According to PBEsol, Sn₄PdNi₇Hf₄ (space group No. 215) has a longitudinal speed of sound in a polycrystal of 4.546 km/s, a transverse speed of sound in a polycrystal of 2.124 km/s and an elastic Debye temperature of 287.2 K.
At the HISS level, cubic CaSiO₃ perovskite shows a longitudinal speed of sound in a polycrystal of 10.77 km/s, a transverse speed of sound in a polycrystal of 6.464 km/s and an elastic Debye temperature of 1025 K. Experiment gives CaSiO3 (wollastonite, P-1) a longitudinal speed of sound of 7.48 km/s, a transverse speed of sound of 4.26 km/s and a Debye temperature of 594 K (from elastic constants).
At the PBEsol level, AuCuV₁₀ (space group No. 12) (remark: doubtful: it relaxed to a cell whose proportions differ from the given one's by over 8%) shows a longitudinal speed of sound in a polycrystal of 6.035 km/s, a transverse speed of sound in a polycrystal of 3.003 km/s and an elastic Debye temperature of 425.4 K.
According to PBEsol, Fe8Co2Si (space group C2/m) has a longitudinal speed of sound in a polycrystal of 6.506 km/s, a transverse speed of sound in a polycrystal of 3.514 km/s and an elastic Debye temperature of 527.5 K.
According to PBEsol, CoMn₂Cr (space group No. 123) (remark: doubtful) has a longitudinal speed of sound in a polycrystal of 6.468 km/s, a transverse speed of sound in a polycrystal of 3.670 km/s and an elastic Debye temperature of 542.4 K.
At the MACE-MPA-0 (machine-learned potential) level, Na2LiRhH6 (space group Fm-3m) shows a longitudinal speed of sound in a polycrystal of 5.461 km/s, a transverse speed of sound in a polycrystal of 3.239 km/s and an elastic Debye temperature of 501.2 K.
According to PET-OMat-S (machine-learned potential), GaAl₂InAs₂Sb₂ (space group No. 8) has a longitudinal speed of sound in a polycrystal of 4.348 km/s, a transverse speed of sound in a polycrystal of 2.463 km/s and an elastic Debye temperature of 267.9 K.
At the PBEsol level, antiperovskite SnSr₃O (space group No. 221) shows a longitudinal speed of sound in a polycrystal of 4.481 km/s, a transverse speed of sound in a polycrystal of 2.772 km/s and an elastic Debye temperature of 305.2 K.
At the PBEsol level, Cu₃Pt₆WMo₂ (space group No. 65) shows a longitudinal speed of sound in a polycrystal of 4.945 km/s, a transverse speed of sound in a polycrystal of 2.666 km/s and an elastic Debye temperature of 366.7 K.
At the SevenNet-l3i5 (machine-learned potential) level, CdMgRb₂F₆ (space group No. 225) shows a longitudinal speed of sound in a polycrystal of 4.829 km/s, a transverse speed of sound in a polycrystal of 2.653 km/s and an elastic Debye temperature of 350.1 K.
According to PBEsol, AlN (space group F-43m) has a longitudinal speed of sound in a polycrystal of 10.51 km/s, a transverse speed of sound in a polycrystal of 6.049 km/s and an elastic Debye temperature of 913.8 K. Experiment gives AlN (P63mc) a longitudinal speed of sound of 10.72 km/s (ceramic, hot pressed, 2 um grains, 1% voids) and a transverse speed of sound of 6.36 km/s. Experiment gives AlN (hexagonal, P63mc) a Debye temperature of 950 K (from elastic constants, from polycrystalline elastic constants).
At the r2SCAN level, PdTa₃ (space group No. 223) shows a longitudinal speed of sound in a polycrystal of 4.715 km/s, a transverse speed of sound in a polycrystal of 2.463 km/s and an elastic Debye temperature of 317.4 K.
According to PET-OMAD-S (machine-learned potential), Al₂GaIn₃AsP₅ (space group No. 8) has a longitudinal speed of sound in a polycrystal of 5.247 km/s, a transverse speed of sound in a polycrystal of 2.840 km/s and an elastic Debye temperature of 331.1 K.
At the PBEsol level, Ta₃ZrMg₅ (space group No. 44) shows a longitudinal speed of sound in a polycrystal of 4.486 km/s, a transverse speed of sound in a polycrystal of 2.642 km/s and an elastic Debye temperature of 320.5 K.
At the PET-OMat-S (machine-learned potential) level, PdPtHfMg (space group No. 216) shows a longitudinal speed of sound in a polycrystal of 3.988 km/s, a transverse speed of sound in a polycrystal of 1.780 km/s and an elastic Debye temperature of 231.4 K.
According to MACE-MPA-0 (machine-learned potential), SnO2 (space group Fd-3m) has a longitudinal speed of sound in a polycrystal of 4.941 km/s, a transverse speed of sound in a polycrystal of 2.921 km/s and an elastic Debye temperature of 387.4 K. Measurements on SnO2 (P42/mnm) find a Debye temperature of 570 K. Measurements on SnO2 (cassiterite, P42/mnm) find a longitudinal speed of sound of 6.95 km/s and a transverse speed of sound of 3.4 km/s (mean value for mineral).
At the PBEsol level, HgZnMg₂Se₂Te₂ (space group No. 38) shows a longitudinal speed of sound in a polycrystal of 3.543 km/s, a transverse speed of sound in a polycrystal of 1.712 km/s and an elastic Debye temperature of 186.7 K.
At the PET-MAD-S 1.6 (machine-learned potential) level, Ga5Al2N5AsP (space group Cm) shows a longitudinal speed of sound in a polycrystal of 7.032 km/s, a transverse speed of sound in a polycrystal of 3.991 km/s and an elastic Debye temperature of 555.2 K.
At the PET-OMAD-S (machine-learned potential) level, AgInBi (space group F-43m) shows a longitudinal speed of sound in a polycrystal of 2.533 km/s, a transverse speed of sound in a polycrystal of 0.492 km/s and an elastic Debye temperature of 56.58 K.
According to r2SCAN, RhAsSe (space group No. 198) has a longitudinal speed of sound in a polycrystal of 5.759 km/s, a transverse speed of sound in a polycrystal of 3.392 km/s and an elastic Debye temperature of 429.3 K.
At the PBEsol level, RhPd₃La₄ (space group No. 8) shows a longitudinal speed of sound in a polycrystal of 3.502 km/s, a transverse speed of sound in a polycrystal of 1.550 km/s and an elastic Debye temperature of 180.6 K.
According to PBEsol, Mo₂W₂NbTa₂ (space group No. 38) has a longitudinal speed of sound in a polycrystal of 5.134 km/s, a transverse speed of sound in a polycrystal of 2.612 km/s and an elastic Debye temperature of 343.7 K.
According to PET-OMat-S (machine-learned potential), AlIrTcTa (space group No. 216) has a longitudinal speed of sound in a polycrystal of 5.461 km/s, a transverse speed of sound in a polycrystal of 3.012 km/s and an elastic Debye temperature of 404.3 K.
According to PBEsol, Sc₅YC₂ (space group No. 12) (remark: doubtful: it relaxed to a cell whose proportions differ from the given one's by over 8%) has a longitudinal speed of sound in a polycrystal of 6.159 km/s, a transverse speed of sound in a polycrystal of 3.628 km/s and an elastic Debye temperature of 443.3 K.